Simulation summary

Task: estimate the AM05 result for the (100) surface of YNbN2 in Pnma (11.2 Å film).
Answer: work function 3.29 eV

Q: What does DFT (PBEsol) give for Ti3Cu2Al4 (010) in C2/m (d_slab = 8.5 Å)?
A: The work function is 4.53 eV.

Q: What does DFT (PBEsol) give for the (100) surface of Ir8Pt in I4/mmm (4.1 Å film)?
A: The work function is 4.97 eV.

Q: What does r2SCAN meta-GGA give for RuCrO4 (100) in Cmmm (d_slab = 12.6 Å) (remark: doubtful)?
A: The work function is 6.18 eV.

Q: What does r2SCAN meta-GGA give for PuOBr (100) in P4/nmm (d_slab = 8.1 Å) (remark: doubtful)?
A: The work function is 3.20 eV.

Q: What does DFT (PBEsol) give for LaFe2Si (11-20) in R3m (d_slab = 7.8 Å)?
A: The work function is 3.71 eV.

Task: estimate the MGGAC result for Nb2Rh2InSb (110) in I-42d (d_slab = 8.7 Å).
Answer: work function 4.26 eV

Task: estimate the DFT (PBEsol) result for Ca2PtP (010) in Amm2 (d_slab = 8.6 Å).
Answer: work function 2.94 eV